{"compound": "ZnZrN", "space_group": "P4/nmm", "method": "r2SCAN", "heat of formation [eV/atom]": -1.26}
{"compound": "V2Fe4BeSi", "space_group": "P4/mmm", "method": "r2SCAN", "heat of formation [eV/atom]": -0.26}
{"compound": "La2MgNiO5", "space_group": "P-6m2", "method": "r²SCAN+U", "heat of formation [eV/atom]": -2.85}
{"compound": "SrInAlO4", "space_group": "Pnma", "method": "r2SCAN", "heat of formation [eV/atom]": -2.74}
{"compound": "V9Cr3Cu3Ga4SiC4", "space_group": "R3", "system": "without spin polarization", "method": "r2SCAN", "heat of formation [eV/atom]": -0.34}
{"compound": "Mn2Cu", "space_group": "Fddd", "method": "r2SCAN", "heat of formation [eV/atom]": -0.02}
{"compound": "Ti5W3In2", "space_group": "Pmmm", "method": "r2SCAN", "heat of formation [eV/atom]": -0.17}
{"compound": "ScInN", "space_group": "P3m1", "method": "r2SCAN", "heat of formation [eV/atom]": -1.08}